DFT results

We ran DFT (r2SCAN) on scrutinyite-type SnO2 and found that its formation energy from the elements is -1.9 eV/atom. Experimentally, SnO2 (tetragonal, P42/mnm) has a formation enthalpy of -577.6 kJ/mol (298.15 K).

When Mg2Ni3O8 [R3m] (no spin) is calculated with r2SCAN+U, the formation energy from the elements is -1.4 eV/atom.